r2SCAN gives Zn₂Sn₂Ge₂P₂BiAs (P1) (SL with (m, n) = (2, 2)) a mean distance from Bi to its 4 nearest neighbours of 2.830 Å.